Task: estimate the r²SCAN result for La2AlSn2 (C2/m).
Answer: interband contribution to ε2 at 0.5 eV 45, interband contribution to ε2 at 0.75 eV 28, interband contribution to ε2 at 1 eV 24, interband contribution to ε2 at 1.25 eV 23, interband contribution to ε2 at 1.5 eV 20 and interband contribution to ε2 at 2 eV 19

Q: What does r²SCAN give for the strontium tantalum oxide Sr4Ta3O10 (I4/mmm, #139)?
A: The average volume per atom is 13.7 Å^3/atom.

Task: estimate the r2SCAN+rVV10 result for Sn2GeTe3 (Pm, #6).
Answer: calculated minimum direct band gap with spin-orbit coupling 0.12 eV

Q: What does r2SCAN+rVV10 give for the bismuth manganese selenide Bi2MnSe4 (Fd-3m, #227)?
A: The band gap pressure coefficient is 8.3 meV/GPa, the calculated volumetric deformation potential of the energy gap is -0.46 eV, the calculated change in the smallest direct energy gap per unit volumetric strain is -0.34 eV, the d ln μ/d ln V of the magnetic moment μ is 0.16 and the K is 55.7 GPa.

Q: What does r2SCAN+rVV10 give for Y4N3 (R-3m)?
A: The CIELAB lightness is 54, the CIELAB a* is 15, the CIELAB b* is 18 and the C* is 23.

Q: What does r²SCAN give for the Ca-Ag-Au-Zn compound Ca2AgAu2Zn (Ibam, #72)?
A: The Ca 3d partial density of states at the Fermi level per eV per Ca atom is 0.52, the Ag 4d partial density of states at the Fermi level per eV per Ag atom is 0.041, the Au 5d partial density of states at the Fermi level per eV per Au atom is 0.053 and the Zn 3d partial density of states at the Fermi level per eV per Zn atom is 0.005.

Task: estimate the r²SCAN result for the Mg-Ni-Ir compound Mg8Ni2Ir (C2/m, #12).
Answer: reflectivity for light of wavelength 450 nm 62 %, reflectivity for light of wavelength 550 nm 56 %, reflectivity for light of wavelength 633 nm 59 % and reflectivity for light of wavelength 650 nm 60 %

Task: estimate the r²SCAN result for the tantalum chromium gallium carbide TaCr3Ga2C2 (P3m1, #156).
Answer: electronic density of states at the Fermi level N(EF) 0.24 per eV per atom